Simulation summary

Task: estimate the PBEsol on HSE06 geometries result for the Ti(Hf)-Al(Hf) complex in ordered Hf₀.₅Zr₀.₅O₂ (Pc) (polar orthorhombic phase, Hf and Zr in alternate (001) planes, charge -2, spin 1/2, about C1 symmetry, nucleus: Zr with 7 O at 2.05 to 2.24 Å, 3.39 Å from the atom with the most spin) (remark: not checked against measurements).
Answer: CQ(⁹¹Zr) 15.7 MHz

Task: estimate the HSE06 on r²SCAN geometries result for an O atom (bonded to 3 In; 3.22 Å from the defect) at an O vacancy with one H 4.6 Å away (charge +1; as H on metal; the missing O was bonded to 1 In and 3 Zn; the metals nearest to the vacant site are Zn at 1.9 Å, Zn at 2.3 Å, In at 2.6 Å, Zn at 2.9 Å and Ga at 3.2 Å) in a-InGaZnO₄ cooled at a rate of 270 × 10¹² K/s (remark: such values missed their lab check; a learned potential made the glass; includes a lasting rearrangement of the glass).
Answer: C_Q(¹⁷O) 5.79 MHz

Q: What does RPBE on r²SCAN geometries give for Re(Si) in orthorhombic TiSi₂ (Cmcm) (lowest of the nonequivalent sites, elemental-reference or zero-vacancy-energy bounds for the rich limits, equilibrium with other compounds disregarded) (remark: not checked against measurements)?
A: The solution energy of Re under Ti-rich conditions, relative to bulk Re is 0.49 eV and the solution energy of Re under Si-rich conditions, relative to bulk Re is 1.18 eV.

Q: What does r²SCAN give for an O atom (bonded to 1 In and 3 Zn; to 2 In and 2 Zn without the defect; 3.45 Å from the defect) at an O vacancy (charge +2; the missing O was bonded to 1 In and 3 Zn; nearest metals Zn at 1.6 Å, Zn at 2.2 Å, Zn at 2.2 Å, In at 3.2 Å and In at 3.3 Å) in amorphous oxide of In and Zn in the atomic ratio 1:2 (remark: not checked against measurements; a learned potential made the glass; includes a lasting rearrangement of the glass; without the cell's charged background, about 0.2 eV higher per unit of positive charge; with the core hole its sign may differ)?
A: The initial-state O 1s binding energy relative to the average for oxygen in the defect-free film is -0.16 eV and the change in the atom's initial-state O 1s binding energy on introducing the defect is -0.04 eV.

Q: What does r²SCAN with half a core hole give for an O atom (neighbours In at 2.09 Å (which has 4 O), In at 2.12 Å (5 O), Zn at 2.17 Å (4 O), In at 2.18 Å (5 O); 2.32 Å from the defect) at an O vacancy (charge +2; the missing O was bonded to 2 In, 1 Ga and 1 Zn; nearest metals Ga at 2.1 Å, Zn at 2.4 Å, In at 2.4 Å, In at 2.7 Å and Ga at 3.0 Å) in amorphous In-Ga-Zn oxide (In:Ga:Zn = 2:1:2) (1 eV broadening, energy scale calibrated to ZnO's measured peak) (remark: not checked against measurements; a learned potential made the glass; includes a lasting rearrangement of the glass)?
A: The O K-edge σ_abs at peak 1 of 4 is 1.04 Mb, the O K-edge XAS peak cross-section (peak 2 of 4) is 1.00 Mb, the O K-edge absorption cross section at the 3rd of 4 peaks is 0.77 Mb and the absolute height of the 4th of 4 oxygen K-edge XAS peaks is 0.54 Mb.

Task: estimate the TASK result for V_Ga near the interface of SiO₂ on the polar faces of GaN (1.2 Å into GaN from interface 2, N-polarity (0001̄) face of GaN touching SiO₂, 4 bonds to N) (remark: one site in one model; shallow levels aren't counted; the defect moves or rebonds away from this site; includes a wider rearrangement of the stack).
Answer: stable charge state at the VBM of GaN 3 e and stable charge state at the CBM of GaN -3 e

Task: estimate the r²SCAN+rVV10 result for an adatom of K on free-standing monolayer PdSe2 (pentagonal) (remark: such values missed their lab check).
Answer: (0/+) charge transition level above the VBM 0.98 eV, (0/+) charge transition level below the CBM 0.63 eV, (+1/0) transition level referenced to vacuum -4.63 eV, (−/0) charge transition level above the VBM 1.77 eV, (−/0) charge transition level below the CBM -0.15 eV and (0/-1) transition level referenced to vacuum -3.85 eV

Q: What does PBE0-D3(BJ) on r²SCAN+rVV10 geometries give for one He atom in borosilicate glass with an atomic ratio B:Si = 4:15 (modeled as Si₃₀B₈O₇₂) (energetically preferred site in one glass model, centered 3.28 Å from the nearest atom of the unperturbed network, closest approach He–O at 3.28 Å) (remark: not checked against measurements; the glass is a bond-switching model)?
A: The gas insertion energy E_ins (w.r.t. the free gas, negative for binding) is -0.05 eV.

Task: estimate the LAK on r²SCAN geometries result for a Zn atom (bonded to 4 O; 3.98 Å from the defect) (the lower in coupling of 2 such) at an O vacancy (charge +2; the missing O was bonded to 3 In and 1 Zn; nearest metals In at 2.2 Å, Zn at 2.4 Å, In at 2.4 Å, In at 2.5 Å and Zn at 2.8 Å) in amorphous phase of In-Ga-Zn-O with 2:1:3 cation stoichiometry (remark: such values missed their lab check; a learned potential made the glass).
Answer: zinc-67 quadrupolar coupling C_Q 22.0 MHz

Task: estimate the DD-PBE0 on HSE06 geometries result for the V(O)-B(Si) complex in zircon-type HfSiO₄ (q = 0, S = 1/2, approximate Cs symmetry).
Answer: total spin population on the B atoms 0.07 electrons, total spin population on the Hf atoms 0.60 electrons, total spin population on the O atoms 0.31 electrons and total spin population on the Si atoms 0.01 electrons

Q: What does HSE06 give for Ru(Bi) in tellurobismuthite (Bi₂Te₃) (each chemical potential set to the energy per atom of the pure element) (remark: a hybrid suits this metal reservoir poorly; not checked against measurements)?
A: The defect formation energy E^f for a mid-gap Fermi level is 0.72 eV, the defect charge state q (EF at midgap) is -1 e, the E_f(q = 0, EF = E_VBM) is 0.83 eV and the E_f(q = -1, EF = E_VBM) is 1.15 eV.

Task: estimate the RPBE on r²SCAN geometries result for Fe on Zr's site at the coherent twin boundary through the cations on (111) in ZrN (Fm-3m) (remark: not checked against measurements; the reference site may not be converged).
Answer: segregation energy at the site closest to the fault plane (negative = bound) 0.380 eV and segregation energy at the lowest-energy site near the fault (negative = bound) 0.050 eV

Task: estimate the r²SCAN result for Al on Mg's site next to interstitial H in MgO (Fm-3m) (charge 0, Cs symmetry, local vibrational mode: the highest of 4).
Answer: harmonic frequency shift on replacing the defect's hydrogen with deuterium -524.5 1/cm and ν(H)/ν(D) (harmonic, H → D at the defect) 1.395

Q: What does r²SCAN+rVV10 give for CO on Co(0001) with every fcc hollow filled by H (intact molecule, surface coverage 1.19 nm^-2)?
A: The closest bonding distance of adsorbate C to surface Co is 1.91 Å and the maximum change in C–O bond length upon adsorption is 0.047 Å.

Q: What does HSE06 on r²SCAN geometries give for bulk AlAs (F-43m) in which Te substitutes for 6.25% of the As (N_Te = 1.4×10²¹ cm⁻³) (neutral dopants in a periodic supercell, undoped r2SCAN lattice parameters, without SOC) (remark: not checked against measurements)?
A: The Fermi level position above the CBM (pristine host, same electron density, compensating jellium) is 0.514 eV.

Task: estimate the HISS result for an S vacancy with added 2 F near the interface of amorphous HfO2 on monolayer WS2 (1.5 Å into the monolayer WS2 from interface 1) (remark: one site in one model; shallow levels aren't counted; includes a wider rearrangement of the stack).
Answer: thermodynamically stable charge state for a Fermi energy at the VBM of single-layer WS₂ 2 e and energetically most favourable defect charge with the Fermi level at the CB edge of a single WS₂ layer -2 e